formula & symmetry & case & theory & remark & specific surface energy [J/m²] \\
\hline
KNbTe2 & P-6m2 & (10-11) surface & r²SCAN+rVV10 & may be polar & 0.48 \\
Hf₃SiC₂ & P6₃/mmc, No. 194 & (202̄1) facet & r2SCAN & - & 2.21 \\
MoTa₆PdLa₈O₃₂ & P1, No. 1 & (0 0 1) facet & r2SCAN & - & 1.05 \\
Zr₂Sc₂CuRbF₁₆ & P1̄, No. 2 & (1 1̄ 2) facet & r2SCAN & - & 0.37 \\
HgSiSe₃ & Pnma, No. 62 & (0 1 0) facet & r2SCAN & - & 0.29 \\
LiMgMnIn12Ga2As16 & Fmm2 & (101) surface & r²SCAN+rVV10 & - & 0.78 \\
Al₂Re₃B & P4₁32, No. 213 & (1 1 0) facet & r2SCAN & - & 1.87 \\
WB₂S₄ & P6̄m2, No. 187 & (101̄2) facet & r²SCAN+rVV10 & may be polar & 1.29 \\
Sn₂In₅Sc₃Zn₂O₁₈ & P1̄, No. 2 & (1 1 0) facet & r2SCAN & perhaps lowered by a distortion & 1.24 \\
Cd2Al2C & R-3m & (01-18) surface & r2SCAN & - & 0.84 \\
CuY₂LiSe₄ & P2₁/c, No. 14 & (0 0 1) facet & r2SCAN & - & 0.52 \\
WNaO₃ & P4/mbm, No. 127 & (1 0 2) facet & r2SCAN & - & 1.41 \\
NaZr2N3 & P-3m1 & (10-13) surface & r2SCAN & - & 1.27 \\
Cd₂HgSrGeS₆ & Cc, No. 9 & (1 0 0) facet & r2SCAN & - & 0.40 \\
Al₅Co₂₄ & I4̄3m, No. 217 & (1 0 0) facet & r2SCAN & - & 2.24 \\
V₂O₅ & P4/nmm, No. 129 & (0 0 1) facet & r2SCAN & - & 0.08 \\
LiB₄N₄ & C2/m, No. 12 & (2 0 1) facet & r²SCAN+rVV10 & - & 0.33 \\
Mn₂SiP₄O₁₄ & C2/c, No. 15 & (1 0 0) facet & r²SCAN+U & - & 0.79 \\
ZnCuMg & Imma, No. 74 & (1 0 1) facet & r2SCAN & - & 1.37 \\
IrOs₃ & Pmmn, No. 59 & (0 0 1) facet & r2SCAN & - & 3.40 \\
Nb₂Ta₁₅Ti₂Bi₅O₅₄ & P1, No. 1 & (0 1 0) facet & r2SCAN & perhaps lowered by a distortion & 0.88 \\
IrTiO₄ & Cmmm, No. 65 & (0 1 0) facet & r2SCAN & - & 1.05 \\
AlRu₆Ti₃Si₂ & Fddd, No. 70 & (0 0 1) facet & r2SCAN & - & 2.61 \\
BeMg₁₅O₁₆ & F4̄3m, No. 216 & (1 0 0) facet & r2SCAN & perhaps lowered by a distortion & 0.36 \\